DFT results

According to hybrid DFT (HSE06), an O vacancy with 2 N in place of 2 O beside it near the interface of monoclinic HfO2(001) on amorphous SiO2 (0.2 Å inside the m-HfO₂ layer, measured from interface 1) (remark: one site in one model; a metastable level; involves a charge at which two N have bonded as N2 or its anion; the defect moves or rebonds away from this site; its depth differs with its charge; this method missed its lab check) has a transition level above valence band of monoclinic HfO2 (+6/+5) of 2.95 eV.